Simulation summary

Compound	Space group	Theory	V/N [Å3/atom]
orthorhombic NbSF$_3$	Imm2	r2SCAN+D4	20
NaW3O9	Cmmm	r2SCAN+rVV10	13